At the rev-vdW-DF2 level, IrF6 adsorbed on Ir(211) precovered with 6.4 CH3 per nm² (1.09 nm² cell) (remark: this method missed its lab check on clean surfaces; an adsorbed state may be short-lived; it binds differently on the clean surface) shows a change in adsorption energy relative to the clean surface (positive = weaker binding) of 0.49 eV.

At the optB88-vdW//rev-vdW-DF2 level, Ru(dmpd)2 adsorbed on Ru(10-15) precovered with 5.9 CO per nm² (1.69 nm² cell, dmpd: 2,4-dimethylpentadienyl) (remark: the same calculation in rev-vdW-DF2 missed its lab check on clean surfaces; an adsorbed state may be short-lived; it binds differently on the clean surface) shows a change in adsorption energy relative to the clean surface (positive = weaker binding) of 1.09 eV.

At the rev-vdW-DF2 level, SiH₂Cl on CoSi(100), Co/Si-terminated, precovered with EtCp at 1.9 nm⁻² (surface cell area 1.56 nm²) (remark: this method missed its lab check on clean surfaces; the clean surface's cell may differ in width) shows a change in adsorption energy relative to the clean surface (positive = weaker binding) of 0.12 eV.

According to r2SCAN+rVV10//rev-vdW-DF2, adsorbed MoO₂Br₂ on Mo(110) with preadsorbed C₂H₅ at 3.6 per nm² (surface cell area 1.12 nm²) (remark: the same calculation in rev-vdW-DF2 missed its lab check on clean surfaces; the layer rearranges into a higher form than its reference, and a lower one may exist; it may split as it lands) has a change in adsorption energy relative to the clean surface (positive = weaker binding) of 0.68 eV.

According to optB88-vdW//rev-vdW-DF2, adsorbed Al(CH₃)₂Cl on CoAl(110) (mixed Al/Co termination, CH₂CHCH₂ precoverage 3.3 nm⁻²) (surface cell area 0.91 nm²) (remark: the same calculation in rev-vdW-DF2 missed its lab check on clean surfaces; an adsorbed state may be short-lived; it may split as it lands) has a change in adsorption energy relative to the clean surface (positive = weaker binding) of 0.08 eV.

According to optB88-vdW//rev-vdW-DF2, CuCl adsorbed on the C₂H₅-precovered Al-terminated θ-CuAl₂(001) surface (6.2 C₂H₅/nm²) (surface cell area 1.46 nm²) (remark: the same calculation in rev-vdW-DF2 missed its lab check on clean surfaces; the surface itself rearranges; an adsorbed state may be short-lived; the layer has a lower arrangement that the search missed) has a change in adsorption energy relative to the clean surface (positive = weaker binding) of 0.83 eV.

According to RPBE//rev-vdW-DF2, atomic N adsorbed on Rh(111) precovered with 1.3 hfac per nm² (1.57 nm² cell, hfac: hexafluoroacetylacetonate) (remark: the same calculation in rev-vdW-DF2 missed its lab check on clean surfaces; the clean surface's cell may differ in width) has a change in adsorption energy relative to the clean surface (positive = weaker binding) of 0.06 eV.

At the r2SCAN+rVV10//rev-vdW-DF2 level, Ni(CH₂CHCH₂)₂ adsorbate on delta-Ni₂Si(100) indexed with b < a < c, Ni termination, precovered with Si at 13.4 nm⁻² (surface cell area 1.05 nm²) (remark: the same calculation in rev-vdW-DF2 missed its lab check on clean surfaces; the surface itself rearranges; the clean surface was searched harder than the layer; it binds differently on the clean surface) shows a change in adsorption energy relative to the clean surface (positive = weaker binding) of -0.15 eV.

At the RPBE//rev-vdW-DF2 level, adsorbed TaBr₅ on the aluminum-terminated (110) surface of Al₃Ta already bearing 3.6 CH₃CH(CH₂)CH₃ per square nanometer (surface cell area 1.4 nm²) (remark: the same calculation in rev-vdW-DF2 missed its lab check on clean surfaces; it binds differently on the clean surface) shows a change in adsorption energy relative to the clean surface (positive = weaker binding) of 2.08 eV.

According to RPBE//rev-vdW-DF2, adsorbed Si₃H₈ on the silicon-terminated (110) surface of Mo₃Si already bearing 3.7 N(CH₃)₂ per square nanometer (surface cell area 1.35 nm²) (remark: the same calculation in rev-vdW-DF2 missed its lab check on clean surfaces; the layer rearranges into a higher form than its reference, and a lower one may exist; an adsorbate has partly split; it may split as it lands; the search may have missed a lower arrangement of the layer) has a change in adsorption energy relative to the clean surface (positive = weaker binding) of 0.79 eV.

According to rev-vdW-DF2, Cl* on Si-terminated tetragonal MoSi₂(112) pre-covered with 1.8 C₆H₆ nm⁻² (surface cell area 1.65 nm²) (remark: this method missed its lab check on clean surfaces; an adsorbed state may be short-lived; the clean surface's cell may differ in width) has a change in adsorption energy relative to the clean surface (positive = weaker binding) of 0.08 eV.

At the optB88-vdW//rev-vdW-DF2 level, NiCp(NO) adsorbed on Al/Ni-terminated NiAl(110) precovered with 12.8 Al per nm² (surface cell area 0.94 nm²) (remark: the same calculation in rev-vdW-DF2 missed its lab check on clean surfaces; the surface itself rearranges; it binds differently on the clean surface) shows a change in adsorption energy relative to the clean surface (positive = weaker binding) of -1.34 eV.

According to optB88-vdW//rev-vdW-DF2, adsorbed AlH(CH₃)₂ on the aluminum-terminated (110) surface of Al₃Ti already bearing 3.6 N(CH₃)₂ per square nanometer (surface cell area 1.4 nm²) (remark: the same calculation in rev-vdW-DF2 missed its lab check on clean surfaces; the layer rearranges into a higher form than its reference, and a lower one may exist; an adsorbed state may be short-lived; it may split as it lands; it binds differently on the clean surface) has a change in adsorption energy relative to the clean surface (positive = weaker binding) of 0.18 eV.

At the r2SCAN+rVV10//rev-vdW-DF2 level, Co(acac)2 adsorbed on Si-terminated CoSi2(111) precovered with 5.4 Cl per nm² (1.49 nm² cell, acac: acetylacetonate) (remark: the same calculation in rev-vdW-DF2 missed its lab check on clean surfaces; may be bound too weakly, as this method favours another spin; it binds differently on the clean surface) shows a change in adsorption energy relative to the clean surface (positive = weaker binding) of 0.32 eV.

At the r2SCAN+rVV10//rev-vdW-DF2 level, SiH₂Cl₂ on Ru/Si-terminated CsCl-type RuSi(110) precovered with 12.3 O atoms per square nanometre (surface cell area 0.97 nm²) (remark: the same calculation in rev-vdW-DF2 missed its lab check on clean surfaces; the surface itself rearranges; it may split as it lands; an adsorbed state may be short-lived; the layer has a lower arrangement that the search missed; the search may have missed a lower arrangement of the layer; may include a further rebuilding of the surface; it binds differently on the clean surface) shows a change in adsorption energy relative to the clean surface (positive = weaker binding) of 1.42 eV.